Calculations on a defect pair of an aluminum dopant on a silicon site and a magnesium dopant on a silicon site (Al_Si–Mg_Si) in 4H-SiC (P6_3mc) (4H polytype, charge 0, spin 3/2, on the hexagonal site of Si and the quasi-cubic site of Si, about Cs symmetry, nucleus: C with 3 Si at 1.86 Å and 1 Mg at 2.13 Å, 3.42 Å from the atom with the most spin, mean of 2 alike) with DFT-HSE06 yield a ¹³C hyperfine tensor eigenvalue with the smallest absolute value of -0.36 MHz, a middle principal component of the carbon-13 HFC tensor (ordered by magnitude) of -0.85 MHz, a ¹³C hyperfine principal value A_zz (largest in magnitude) of 40.9 MHz and a core-polarization correction to the ¹³C Fermi-contact hyperfine coupling of -16.8 MHz.
Calculations on a defect pair of substitutional oxygen and substitutional tin (O_C–Sn_C) in cubic diamond (C) (charge +1, spin 1/2, about Cs symmetry, nucleus: C with 4 C at 1.49 to 1.55 Å, 1.49 Å from the atom with the most spin, mean of 2 alike) with DFT-HSE06 yield a ¹³C hyperfine tensor eigenvalue with the smallest absolute value of -20.3 MHz, a middle principal component of the carbon-13 HFC tensor (ordered by magnitude) of -25.2 MHz, a ¹³C hyperfine principal value A_zz (largest in magnitude) of -26.9 MHz and a core-polarization correction to the ¹³C Fermi-contact hyperfine coupling of 1.70 MHz.
Calculations on a defect pair of a carbon dopant on an oxygen site and an yttrium dopant on an aluminum site (C_O–Y_Al) in α-Al2O3 (charge 0, spin 1, about C1 symmetry, nucleus: C with 3 Al at 1.93 to 2.10 Å and 1 Y at 2.35 Å, part of the defect and with the most spin) with DFT-HSE06 yield a ¹³C hyperfine tensor eigenvalue with the smallest absolute value of -41.3 MHz, a middle principal component of the carbon-13 HFC tensor (ordered by magnitude) of 59.8 MHz, a ¹³C hyperfine principal value A_zz (largest in magnitude) of 67.4 MHz and a core-polarization correction to the ¹³C Fermi-contact hyperfine coupling of -78.5 MHz.
Calculations on a defect pair of a carbon dopant on an oxygen site and a titanium dopant on an indium site (C_O–Ti_In) in bixbyite In2O3 (charge +2, spin 1/2, on the In site with 6 O at a mean 2.19 Å, about C1 symmetry, nucleus: C with 1 O at 1.37 Å, 1 Ti at 1.99 Å and 2 In at 2.40 to 2.46 Å, part of the defect and with the most spin) with DFT-HSE06 yield a ¹³C hyperfine tensor eigenvalue with the smallest absolute value of -2.58 MHz, a middle principal component of the carbon-13 HFC tensor (ordered by magnitude) of -12.0 MHz, a ¹³C hyperfine principal value A_zz (largest in magnitude) of 138 MHz and a core-polarization correction to the ¹³C Fermi-contact hyperfine coupling of -57.6 MHz.
Calculations on a defect pair of substitutional carbon and substitutional indium (C_Si–In_Si) in diamond cubic Si (Fd-3m) (charge 0, spin 1/2, about Cs symmetry, nucleus: C with 3 Si at 1.94 to 1.95 Å and 1 In at 2.31 Å, part of the defect, 4.17 Å from the atom with the most spin) with DFT-HSE06 (remark: the cell is far too small for this state) yield a ¹³C hyperfine tensor eigenvalue with the smallest absolute value of 1.70 MHz, a middle principal component of the carbon-13 HFC tensor (ordered by magnitude) of -1.84 MHz, a ¹³C hyperfine principal value A_zz (largest in magnitude) of -2.35 MHz and a core-polarization correction to the ¹³C Fermi-contact hyperfine coupling of -1.02 MHz.
With DFT-HSE06, we obtain for a defect pair of a carbon dopant on a nitrogen site and a carbon dopant on a nitrogen site (C_N–C_N) in h-BN (P6_3/mmc) (at the measured lattice, charge +1, spin 1/2, about C2v symmetry, nucleus: C with 3 B at 1.51 to 1.54 Å, part of the defect and with the most spin, mean of 2 alike) a ¹³C hyperfine tensor eigenvalue with the smallest absolute value of -10.2 MHz, a middle principal component of the carbon-13 HFC tensor (ordered by magnitude) of -11.1 MHz, a ¹³C hyperfine principal value A_zz (largest in magnitude) of 61.0 MHz and a core-polarization correction to the ¹³C Fermi-contact hyperfine coupling of -26.4 MHz.
With DFT-HSE06, we obtain for a defect pair of a carbon dopant on an oxygen site and a tungsten dopant on a hafnium site (C_O–W_Hf) in monoclinic HfO2 (charge -1, spin 1/2, on the O site with 4 Hf at a mean 2.20 Å, about C1 symmetry, nucleus: C with 1 W at 1.85 Å and 3 Hf at 2.26 to 2.32 Å, part of the defect, 1.85 Å from the atom with the most spin) a ¹³C hyperfine tensor eigenvalue with the smallest absolute value of -4.30 MHz, a middle principal component of the carbon-13 HFC tensor (ordered by magnitude) of -14.5 MHz, a ¹³C hyperfine principal value A_zz (largest in magnitude) of -18.8 MHz and a core-polarization correction to the ¹³C Fermi-contact hyperfine coupling of 7.57 MHz.
Calculations on a defect pair of a carbon dopant on an oxygen site and a magnesium dopant on a gallium site (C_O–Mg_Ga) in β-Ga2O3 (C2/m) (charge +2, spin 1/2, on the O site with 3 Ga at a mean 1.91 Å and the Ga site with 6 O at a mean 2.00 Å, about C1 symmetry, nucleus: C with 2 O at 1.37 to 1.40 Å and 1 Ga at 2.01 Å, part of the defect and with the most spin) with DFT-HSE06 yield a ¹³C hyperfine tensor eigenvalue with the smallest absolute value of 59.6 MHz, a middle principal component of the carbon-13 HFC tensor (ordered by magnitude) of 59.9 MHz, a ¹³C hyperfine principal value A_zz (largest in magnitude) of 269 MHz and a core-polarization correction to the ¹³C Fermi-contact hyperfine coupling of -80.2 MHz.